Computed values

1. MnZnPd2 (Pmmm), (110) face, 6.7 Å slab: DFT-PBE calculated band gap 0.00 eV
2. ordered Cd0.25Mg0.25Zn0.5O (Amm2): DFT-PBE (remark: doubtful: it includes the strain energy of another functional's geometry) energy of mixing from CdZn3O4 and CdMg3O4 in the Amm2 structure -2.492 meV/atom
3. LiNbO2 (P63/mmc), neutral Li interstitial, under +1% of biaxial strain in the (0001) plane, 32-atom cell, from the pure elements: TPSS (remark: doubtful: it includes the strain energy of another functional's geometry) defect formation energy 2.32 eV
4. Sn3PbO4, nanosheet: PBE+D3(BJ) (remark: doubtful) electron affinity 2.55 eV